First-principles data

Formula & Symmetry & Method & Atomic volume [Å³/atom] \\
\hline
Zr₂FeN & P2₁/m & r²SCAN & 15 \\